Calculated properties

reaction of H$_3$PO$_4$ with SiCl(OH)$_2$(NHSiH$_3$) in aqueous solution to form SiH$_3$(NH$_2$) and SiCl(OH)$_2$(OP(O)(OH)$_2$), pure water as a continuum only, non-dissociated solutes at 1 mol/L by r2SCAN-D4/SMD//B3LYP-D4 (remark: checked against only a few measurements) → free-energy change ΔG from reactants to products at 25 °C -22.3 kJ/mol
aqueous reaction Si(OCH3)3(CH2OC(O)(CH2CH2CH3)) + H2O → Si(OH)(OCH3)2(CH2OC(O)(CH2CH2CH3)) + CH3OH, pure water as a continuum only, non-dissociated solutes at 1 mol/L by LC-ωPBE-D3(BJ)/SMD//B3LYP-D4 (remark: checked against only a few measurements) → free-energy change ΔG from reactants to products at 25 °C -13.0 kJ/mol
aq. reaction producing GeH$_3$(OH) + GeCl$_2$(OH)$_2$ from H$_2$O + GeCl$_2$(OH)(OGeH$_3$), pure water as a continuum only, non-dissociated solutes at 1 mol/L by PBE0-D3(BJ)/SMD//B3LYP-D4 (remark: checked against only a few measurements) → free-energy change ΔG from reactants to products at 25 °C -1.0 kJ/mol
aqueous-phase conversion of CH$_3$COOH and Si(NH$_2$)$_3$(N(SiH$_3$)$_2$) to Si(NH$_2$)$_3$(OC(O)(CH$_3$)) and SiH$_3$(NHSiH$_3$), pure water as a continuum only, non-dissociated solutes at 1 mol/L by r2SCAN-D4/SMD//B3LYP-D4 (remark: checked against only a few measurements) → free-energy change ΔG from reactants to products at 25 °C -28.8 kJ/mol
aq. reaction producing GeF(OH)$_2$(OOH) + SiH$_3$(OH) from H$_2$O$_2$ + GeF(OH)$_2$(OSiH$_3$), pure water as a continuum only, non-dissociated solutes at 1 mol/L by LC-ωPBE-D3(BJ)/SMD//B3LYP-D4 (remark: checked against only a few measurements) → free-energy change ΔG from reactants to products at 25 °C 27.3 kJ/mol
the aqueous reaction H2O2 + Zr(OH)3(OHf(OH)3) → Hf(OH)3(OOH) + Zr(OH)4, undissociated molecules at 1 mol/L in pure water, no explicit solvent by LC-ωPBE-D3(BJ)/SMD//B3LYP-D4 (remark: checked against only a few measurements) → free-energy change ΔG from reactants to products at 25 °C 5.6 kJ/mol
conversion of Sc(OH)$_2$(OScF(OH)(H$_2$O))(H$_2$O) into ScFCl(OH)(H$_2$O) and Sc(OH)$_3$(H$_2$O) by reaction with HCl in water, pure water as a continuum only, non-dissociated solutes at 1 mol/L by ωB97M-V/SMD//B3LYP-D4 (remark: checked against only a few measurements) → free-energy change ΔG from reactants to products at 25 °C -28.0 kJ/mol, ΔE$_{elec}$ of reaction -17.7 kJ/mol
aq. reaction producing Si(OH)$_3$(OOH) + SiH$_4$ from H$_2$O$_2$ + Si(OH)$_3$(SiH$_3$), pure water as a continuum only, non-dissociated solutes at 1 mol/L by PBE0-D3(BJ)/SMD//B3LYP-D4 (remark: checked against only a few measurements) → free-energy change ΔG from reactants to products at 25 °C -84.8 kJ/mol
the aqueous reaction H2O + Si(OH)3(SiH2OH) → SiH2(OH)2 + SiH(OH)3, undissociated molecules at 1 mol/L in pure water, no explicit solvent by ωB97M-V/C-PCM//B3LYP-D4 (remark: checked against only a few measurements) → free-energy change ΔG from reactants to products at 25 °C -138.6 kJ/mol
aqueous reaction H10N6Si4 (SMILES N1[SiH]2N[SiH]3N[SiH]1N[SiH](N2)N3) + H2O → H12N6OSi4 (SMILES N[SiH]1N[SiH]2N[SiH](O)N[SiH](N1)N2), pure water as a continuum only, non-dissociated solutes at 1 mol/L by DLPNO-CCSD(T)/CBS//B3LYP-D4 plus ωB97M-V/SMD solvation (remark: checked against only a few measurements) → free-energy change ΔG from reactants to products at 25 °C -86.5 kJ/mol
aq. reaction producing H$_2$O + Si(OH)$_4$ from H$_2$O$_2$ + SiH(OH)$_3$, pure water as a continuum only, non-dissociated solutes at 1 mol/L by PBE0-D3(BJ)/SMD//B3LYP-D4 (remark: checked against only a few measurements) → free-energy change ΔG from reactants to products at 25 °C -440.1 kJ/mol
aqueous reaction H3PO4 + Nb(O)(OH)2(NHNb(O)(OH)2) → P(O)(OH)2(ONb(O)(OH)2) + Nb(O)(OH)2(NH2), pure water as a continuum only, non-dissociated solutes at 1 mol/L by r2SCAN-D4/SMD//B3LYP-D4 (remark: checked against only a few measurements) → free-energy change ΔG from reactants to products at 25 °C -67.3 kJ/mol
reaction of Hf(OH)$_3$(NHHf(OH)$_3$) with HF in water to yield Hf(OH)$_3$(NH$_2$) and HfF(OH)$_3$, pure water as a continuum only, non-dissociated solutes at 1 mol/L by r2SCAN-D4/SMD//B3LYP-D4 (remark: checked against only a few measurements; the continuum hydrates HF too weakly) → free-energy change ΔG from reactants to products at 25 °C -116.8 kJ/mol
aq. reaction producing H$_2$ + SiCl(OSiH$_3$)$_3$ from HCl + SiH(OSiH$_3$)$_3$, pure water as a continuum only, non-dissociated solutes at 1 mol/L by LC-ωPBE-D3(BJ)/SMD//B3LYP-D4 (remark: checked against only a few measurements) → free-energy change ΔG from reactants to products at 25 °C -74.2 kJ/mol
aq. reaction producing AsH$_3$ + InF(OH)$_2$(H$_2$O) from HF + In(OH)$_2$(AsH$_2$)(H$_2$O), pure water as a continuum only, non-dissociated solutes at 1 mol/L by DLPNO-CCSD(T)/CBS//B3LYP-D4 plus ωB97M-V/SMD solvation (remark: checked against only a few measurements; the continuum hydrates HF too weakly) → free-energy change ΔG from reactants to products at 25 °C 0.4 kJ/mol
aq. reaction producing CH$_3$COOH + SiH$_2$(OH)(OSnH$_3$) from CH$_3$C(O)OOH + SiH$_2$(OH)(SnH$_3$), pure water as a continuum only, non-dissociated solutes at 1 mol/L by LC-ωPBE-D3(BJ)/SMD//B3LYP-D4 (remark: checked against only a few measurements) → free-energy change ΔG from reactants to products at 25 °C -456.9 kJ/mol
aq. reaction producing GeH$_2$F(SiH$_3$) + H$_2$ from HF + SiH$_3$(GeH$_3$), pure water as a continuum only, non-dissociated solutes at 1 mol/L by LC-ωPBE-D3(BJ)/SMD//B3LYP-D4 (remark: checked against only a few measurements; the continuum hydrates HF too weakly) → free-energy change ΔG from reactants to products at 25 °C -20.6 kJ/mol
aqueous-phase conversion of H$_3$PO$_4$ and SiF$_3$(OGe(OH)$_3$) to SiF$_3$(OP(O)(OH)$_2$) and Ge(OH)$_4$, pure water as a continuum only, non-dissociated solutes at 1 mol/L by DLPNO-CCSD(T)/CBS//B3LYP-D4 plus ωB97M-V/SMD solvation (remark: checked against only a few measurements) → free-energy change ΔG from reactants to products at 25 °C 19.0 kJ/mol
the aqueous reaction H2O2 + Ge(OH)3(OGeF2(OH)) → GeF2(OH)(OOH) + Ge(OH)4, undissociated molecules at 1 mol/L in pure water, no explicit solvent by ωB97M-V/SMD//B3LYP-D4 (remark: checked against only a few measurements) → free-energy change ΔG from reactants to products at 25 °C 24.8 kJ/mol, ΔE$_{elec}$ of reaction 31.2 kJ/mol
aq. reaction producing HF + Si(NH$_2$)(SiH$_3$)$_3$ from SiF(SiH$_3$)$_3$ + NH$_3$, pure water as a continuum only, non-dissociated solutes at 1 mol/L by PBE0-D3(BJ)/SMD//B3LYP-D4 (remark: checked against only a few measurements; the continuum hydrates HF too weakly) → free-energy change ΔG from reactants to products at 25 °C 60.1 kJ/mol
the aqueous reaction SiF2(SiH3)2 + H2O2 → SiF2(OOH)(SiH3) + SiH4, undissociated molecules at 1 mol/L in pure water, no explicit solvent by ωB97M-V/C-PCM//B3LYP-D4 (remark: checked against only a few measurements) → free-energy change ΔG from reactants to products at 25 °C -105.2 kJ/mol
the aqueous reaction CH3C(O)OOH + GeH(GeH3)2(SiH3) → CH3COOH + Ge(OH)(GeH3)2(SiH3), undissociated molecules at 1 mol/L in pure water, no explicit solvent by ωB97M-V/C-PCM//B3LYP-D4 (remark: checked against only a few measurements) → free-energy change ΔG from reactants to products at 25 °C -339.6 kJ/mol
reaction between SiF(OSiH$_3$)$_3$ and H$_3$PO$_4$ in aqueous solution giving SiF(OSiH$_3$)$_2$(OP(O)(OH)$_2$) and SiH$_3$(OH), pure water as a continuum only, non-dissociated solutes at 1 mol/L by DLPNO-CCSD(T)/CBS//B3LYP-D4 plus ωB97M-V/SMD solvation (remark: checked against only a few measurements) → free-energy change ΔG from reactants to products at 25 °C 17.0 kJ/mol
aq. reaction producing CH$_3$OH + SiF(OH)$_3$ from HF + Si(OH)$_3$(CH$_2$OH), pure water as a continuum only, non-dissociated solutes at 1 mol/L by DLPNO-CCSD(T)/CBS//B3LYP-D4 plus ωB97M-V/SMD solvation (remark: checked against only a few measurements; the continuum hydrates HF too weakly) → free-energy change ΔG from reactants to products at 25 °C -155.0 kJ/mol